Simulation summary

In2AlP2As [#156], biaxial ε∥ = -1.5%, (0001) plane; DFT-HSE06; theoretical band gap: 1.9 eV